Within scalar-relativistic CCSD(T), the isolated neutral V–Ga diatomic system (lowest-energy electronic solution found, vs. two non-interacting atoms) (remark: not checked against measurements) is found to have an interaction energy (1.2 Å apart) of 39.38 eV, an interaction energy (1.3 Å apart) of 25.78 eV, an interaction energy (1.4 Å apart) of 17.16 eV, an interaction energy (1.6 Å apart) of 7.184 eV, an interaction energy (1.8 Å apart) of 2.532 eV and an interaction energy (2 Å apart) of 0.249 eV.

the isolated neutral Sb–Re diatomic system (lowest-energy electronic solution found, vs. two non-interacting atoms) was studied in scalar-relativistic r²SCAN (remark: not checked against measurements; lacks spin-orbit coupling, which matters here), where its interaction energy (1.1 Å apart) equals 192.4 eV, its interaction energy (1.2 Å apart) equals 125.5 eV, its interaction energy (1.3 Å apart) equals 82.40 eV, its interaction energy (1.4 Å apart) equals 54.69 eV, its interaction energy (1.5 Å apart) equals 35.67 eV and its interaction energy (1.6 Å apart) equals 22.86 eV.

the isolated neutral He–S diatomic system (lowest-energy electronic solution found, vs. two non-interacting atoms) was studied in scalar-relativistic Hartree-Fock (remark: not checked against measurements), where its interaction energy (1.2 Å apart) equals 4.152 eV, its interaction energy (1.3 Å apart) equals 3.391 eV, its interaction energy (1.4 Å apart) equals 2.964 eV, its interaction energy (1.5 Å apart) equals 2.714 eV, its interaction energy (1.6 Å apart) equals 2.438 eV and its interaction energy (1.8 Å apart) equals 1.331 eV.

the isolated neutral Ag–Sb diatomic system (lowest-energy electronic solution found, vs. two non-interacting atoms) was studied in scalar-relativistic Hartree-Fock (remark: not checked against measurements), where its interaction energy (1.4 Å apart) equals 49.75 eV, its interaction energy (1.5 Å apart) equals 32.49 eV, its interaction energy (1.6 Å apart) equals 21.28 eV, its interaction energy (1.8 Å apart) equals 9.072 eV, its interaction energy (2 Å apart) equals 3.625 eV and its interaction energy (2.2 Å apart) equals 1.151 eV.

Within scalar-relativistic MP2, the isolated neutral Xe–Hg diatomic system (lowest-energy electronic solution found, vs. two non-interacting atoms) (remark: not checked against measurements) is found to have an interaction energy (1 Å apart) of 375.6 eV, an interaction energy (1.1 Å apart) of 241.7 eV, an interaction energy (1.2 Å apart) of 157.8 eV, an interaction energy (1.3 Å apart) of 104.7 eV, an interaction energy (1.4 Å apart) of 70.68 eV and an interaction energy (1.5 Å apart) of 48.40 eV.

Within scalar-relativistic CCSD(T), an isolated pair of neutral V and Au atoms (lowest electronic state found, relative to the separate atoms) (remark: not checked against measurements; less sure, as one determinant describes the pair poorly) is found to have an interaction energy (1.5 Å apart) of 15.48 eV.

Within scalar-relativistic CCSD(T), an isolated pair of neutral H and Br atoms (lowest electronic state found, relative to the separate atoms) (remark: not checked against measurements) is found to have an interaction energy (1.2 Å apart) of -3.143 eV.

the isolated neutral Se–Nb diatomic system (lowest-energy electronic solution found, vs. two non-interacting atoms) was studied in scalar-relativistic CCSD(T) (remark: not checked against measurements), where its interaction energy (0.9 Å apart) equals 260.0 eV, its interaction energy (1 Å apart) equals 169.1 eV, its interaction energy (1.1 Å apart) equals 110.6 eV, its interaction energy (1.3 Å apart) equals 46.53 eV, its interaction energy (1.4 Å apart) equals 28.92 eV and its interaction energy (1.5 Å apart) equals 16.98 eV.

Within scalar-relativistic PBE0, an isolated pair of neutral Cr and Rb atoms (lowest electronic state found, relative to the separate atoms) (remark: not checked against measurements) is found to have an interaction energy (1.2 Å apart) of 53.40 eV, an interaction energy (1.3 Å apart) of 35.89 eV, an interaction energy (1.4 Å apart) of 24.45 eV, an interaction energy (1.5 Å apart) of 16.83 eV, an interaction energy (1.6 Å apart) of 11.50 eV and an interaction energy (1.8 Å apart) of 5.547 eV.

a homonuclear pair of neutral bismuth atoms in isolation (lowest-energy electronic solution found, vs. two non-interacting atoms) was studied in scalar-relativistic PBE0 (remark: not checked against measurements; lacks spin-orbit coupling, which matters here), where its interaction energy (2 Å apart) equals 4.715 eV, its interaction energy (2.2 Å apart) equals 0.070 eV, its interaction energy (2.4 Å apart) equals -1.812 eV and its interaction energy (2.6 Å apart) equals -2.272 eV.

Within scalar-relativistic MP2, an isolated pair of neutral Nb and Mo atoms (lowest electronic state found, relative to the separate atoms) (remark: not checked against measurements; less sure, as one determinant describes the pair poorly; far from CCSD(T), as second order isn't enough) is found to have an interaction energy (1.5 Å apart) of 3.693 eV, an interaction energy (1.6 Å apart) of -2.904 eV and an interaction energy (1.8 Å apart) of -9.004 eV.

the isolated neutral F–Zn diatomic system (lowest-energy electronic solution found, vs. two non-interacting atoms) was studied in scalar-relativistic PBE0 (remark: not checked against measurements), where its interaction energy (1 Å apart) equals 35.27 eV, its interaction energy (1.1 Å apart) equals 19.00 eV, its interaction energy (1.2 Å apart) equals 9.215 eV, its interaction energy (1.3 Å apart) equals 3.463 eV, its interaction energy (1.4 Å apart) equals 0.175 eV and its interaction energy (1.5 Å apart) equals -1.624 eV.

Within scalar-relativistic PBE0, the isolated neutral Ar–Tc diatomic system (lowest-energy electronic solution found, vs. two non-interacting atoms) (remark: not checked against measurements) is found to have an interaction energy (0.25 Å apart) of 8296.2 eV, an interaction energy (0.3 Å apart) of 5489.0 eV, an interaction energy (0.35 Å apart) of 3821.3 eV, an interaction energy (0.4 Å apart) of 2657.5 eV, an interaction energy (0.45 Å apart) of 1899.5 eV and an interaction energy (0.5 Å apart) of 1400.0 eV.

Within scalar-relativistic CCSD(T), the isolated neutral He–Ag diatomic system (lowest-energy electronic solution found, vs. two non-interacting atoms) (remark: not checked against measurements) is found to have an interaction energy (1.3 Å apart) of 4.758 eV, an interaction energy (1.4 Å apart) of 3.197 eV, an interaction energy (1.5 Å apart) of 2.208 eV, an interaction energy (1.6 Å apart) of 1.570 eV, an interaction energy (1.8 Å apart) of 0.857 eV and an interaction energy (2 Å apart) of 0.501 eV.

Within scalar-relativistic PBE0, the isolated neutral Na–S diatomic system (lowest-energy electronic solution found, vs. two non-interacting atoms) (remark: not checked against measurements) is found to have an interaction energy (1.5 Å apart) of 6.002 eV, an interaction energy (1.6 Å apart) of 3.472 eV, an interaction energy (1.8 Å apart) of 0.309 eV, an interaction energy (2 Å apart) of -1.326 eV and an interaction energy (2.2 Å apart) of -2.220 eV.

Within scalar-relativistic Hartree-Fock, the isolated neutral I–Ta diatomic system (lowest-energy electronic solution found, vs. two non-interacting atoms) (remark: not checked against measurements; lacks spin-orbit coupling, which matters here) is found to have an interaction energy (1.8 Å apart) of 12.61 eV, an interaction energy (2 Å apart) of 4.144 eV, an interaction energy (2.2 Å apart) of 0.048 eV and an interaction energy (2.4 Å apart) of -1.813 eV.